PdY3Zn2 (P4/mmm, No. 123), (110) surface, 9.9 Å film / MACE-MPA-0 (machine-learned potential) / E_surf: 0.95 J m⁻²
β-O5V2, Se_V center (4-fold site), 1 in 8 / GW (G0W0 from r²SCAN) / calculated gap between the highest occupied and lowest unoccupied levels: 1.267 eV
CaLa2N4Th (I4/mmm, No. 139), (100) surface, 10.2 Å film / HSEsol / IP: 3.23 eV
Pt2CuIn4 (R-3m), Pd substituting for Pt, 1 in 8 / hybrid DFT (HSE06) / substitutional energy: 0.25 eV
Nb4CoAs (P4/mcc), neutral Co vacancy, 24-atom cell, from the pure elements / PET-OMat-S (machine-learned potential) / E_form: 2.36 eV
BaSrPd2Zn2 (P-3m1), neutral Sr-on-Ba antisite, 24-atom cell, from the pure elements / PET-OMat-S (machine-learned potential) / E_form: -0.09 eV
kutnohorite C2CaMnO6, La_Ca center, 1 in 4 / DFT (r2SCAN) / total spin magnetic moment of the cell: 19 μ_B / maximum local spin moment: 4.504 μ_B
Co8Ge3Si5 (R3), neutral Co-on-Ge antisite, 64-atom cell, from the pure elements / r²SCAN+rVV10 (remark: doubtful: the cells may be in different spin or electronic states, so their differences needn't come from the stated change) / E_form: 0.66 eV
BaSeS (Cc) / DFT-PBEsol / ΔH_f: -1.43 eV per atom
GeO4Sr2 (I4/mmm, No. 139) / rSCAN / cell volume per atom: 13.0 Å^3/atom
CrHf2Mo3 (R-3m, No. 166), Fe_Cr center, 1 in 4 / vdW-DF2 / average DOS within approximately ±0.4 eV of the Fermi level: 0.746 states/eV per atom / spin polarisation in the vicinity of the Fermi level: 2.24 % / total spin magnetic moment of the cell: 0.456 μ_B / maximum local spin moment: 0.548 μ_B
Br3HfK (P6_3/mmc, No. 194) / DFT (r2SCAN) / average DOS within approximately ±0.4 eV of the Fermi level: 0.378 states/eV per atom